DFT results

LAK on r2SCAN geometries predicts that an In atom (neighbours O at 2.00, 2.06, 2.09 and 2.13 Å; nearest metal Zn at 3.06 Å; 2.46 Å from the defect) at an O vacancy (charge +1; the missing O was bonded to 3 In and 1 Zn; nearest metals Zn at 1.8 Å, In at 2.3 Å, In at 2.5 Å, In at 2.8 Å and In at 2.9 Å) in amorphous oxide with a metal composition of In:Ga:Zn = 5:1:6 (remark: a learned potential made the glass; it may ionize in a larger cell; this form is never the stable one in HSE06) has a net s spin on the atom (in its PAW sphere) of 0.002 electrons, a net p spin on the atom (in its PAW sphere) of 0.001 electrons and a net d spin on the atom (in its PAW sphere) of 0.002 electrons.
LC-ωPBE-D3(BJ)/SMD//B3LYP-D4 predicts that the reaction SiH2(OH)-SiH2SiH3 + OH⁻ (Si-Si cleavage, aqueous, Si cluster model) (3 further explicit waters, etchant at 1 mol/L, associative path) (remark: this method missed its lab check; the change with temperature is unreliable) has a log10 of the Eyring rate per bond in s⁻¹ (80 °C, 1 mol/L of etchant) of 5.3.
r2SCAN-D4//ωB97X-D3(BJ) gives the gas-phase dissociative ionization e⁻ + HfCl3(OPh) → HfCl3⁺ + OPh + 2 e⁻ (remark: not checked against measurements) a thermochemical threshold energy at 0 K of 12.22 eV.
rev-vdW-DF2 predicts that Cu(OAc) sublimation (chain structure, space group P21/m, 4 formula units per primitive cell) (remark: this method missed its lab check on differences between like compounds; probably too high, as the crystal has no thermal expansion or disorder; a free molecule has an imaginary mode) has a sublimation entropy at 298 K and 1 bar of 201 J/(mol K).
HSE06 on r2SCAN geometries gives an O atom (bonded to 1 In and 2 Ga; 2.55 Å from the defect) at an O vacancy holding one H (charge -1; as H on metal; the missing O was bonded to 1 In, 1 Ga and 2 Zn; nearest metals Ga at 1.9 Å, Zn at 2.1 Å, In at 2.3 Å, Ga at 2.4 Å and Zn at 2.5 Å) in a-InGaZnO4 model prepared by cooling at 270 K/ps (remark: such values missed their lab check; a learned potential made the glass; metals trap two of the electrons, and in HSE06 such forms are almost never as stable as charge +1) a quadrupole coupling C_Q of ¹⁷O of -5.38 MHz.
r2SCAN+rVV10 predicts that a C atom (bonded to H, 2 C and Ru; one of 3 alike) of intact adsorbed (2,4-dimethylpentadienyl)(ethylcyclopentadienyl)ruthenium on bare RuAl (110) substrate (coverage 1.00 per nm²) (remark: partly dissociated, with a bond stretched by over 18%) has a bond length C-H of 1.08 Å, a shortest bond length C-C of 1.43 Å, a longest bond length C-C of 1.46 Å, a bond length C-Ru of 2.20 Å and a height above the adsorbate-free surface's top heavy atom of 3.3 Å.
PBE0-D3(BJ) on r2SCAN+rVV10 geometries predicts that the reaction Si-N + NH3 → Si-NH2 + H-N of one molecule with one Si-N bond in amorphous SiOCN containing 11 atomic percent hydrogen (modeled as Si40O40N18C10H14) (lowest found in a search over such bonds) (remark: the same calculation in r2SCAN+rVV10 missed its lab check on reaction energies; the glass is a bond-switching model) has a reaction energy (from the free gas and the empty glass, negative if favourable) of -1.03 eV.
r2SCAN meta-GGA gives a vacancy of La in hexagonal La2O3 in P-3m1 (net spin 1 μB at charge 0 and 0 μB at charge -1, in a metastable form at charge 0) (remark: the same atoms are lower as another defect; the host also self-traps holes; from an extrapolated curve; such barriers missed their lab check, and real ones can be far lower) a classical capture barrier from the configuration-coordinate curves (hole capture at charge -1) of 0.06 eV and a Marcus capture barrier (hole capture at charge -1) of 0.06 eV.
one-shot HSE06 on r2SCAN+rVV10 orbitals and geometries predicts that a freestanding (100)-oriented film of θ-phase Al2O3 (C2/m, 6 cation layers thick) (indexed on a 11.8 × 2.9 × 5.6 Å cell, 2×1 cell, with 1 × (O replaced by 2 F) on each face per 33 Å² cell) (remark: not checked against measurements; the k-mesh can miss a band edge) has an ionisation energy (mean of both faces) of 10.32 eV, an electron affinity (mean of both faces) of 3.84 eV and a calculated band gap (counting any surface states) of 6.5 eV.
r2SCAN+rVV10 gives the reaction O-H* + Sn(tBu)(NMe2)3 → O-Sn(tBu)(NMe2)2* + HNMe2 (first ligand exchange) on hydroxylated wurtzite ZnO(0001) surface with a bridging OH density of 5.6 nm⁻² (1.08 nm² cell) (remark: the polar slab has an unscreened field) a zero-point correction to the activation barrier (from the adsorbed state) of -0.10 eV, a zero-point correction to the transition-state energy (relative to the separated reactants) of -0.05 eV, a zero-point correction to the adsorption energy before reaction of 0.06 eV and a zero-point correction to the reaction energy (from the separated reactants to the separated products) of 0.10 eV.
optB88-vdW//rev-vdW-DF2 gives AlHF2(ads) → AlF2(ads) + H(ads) on the Ir(111) surface (remark: the same calculation in rev-vdW-DF2 missed its lab check; a bond is so stretched that an adsorbate may be little more than its pieces; no saddle was found on the path) an energy of the proposed path's top above the adsorbed reactant of 0.23 eV.
transition-state theory with Eckart tunneling on r2SCAN-D4//ωB97X-D3(BJ) predicts that RhCl(PF3)2 + HCOOH → Rh(HCOO)(PF3)2 + HCl (gas-phase protonolysis) (remark: the same calculation in ωB97M-V missed its lab check on rates; overstated, as the saddle lies below the reactants) has a log10 of the rate constant in cm³ molecule⁻¹ s⁻¹ (100 °C, high-pressure limit) of -10.0, a log10 of the rate constant in cm³ molecule⁻¹ s⁻¹ (200 °C, high-pressure limit) of -11.0, a log10 of the rate constant in cm³ molecule⁻¹ s⁻¹ (300 °C, high-pressure limit) of -11.7 and a log10 of the rate constant in cm³ molecule⁻¹ s⁻¹ (400 °C, high-pressure limit) of -12.1.